According to r²SCAN, Ta6Pt8Be15 in Fm-3m has a magnetic moment per atom of 0.00 μB per atom.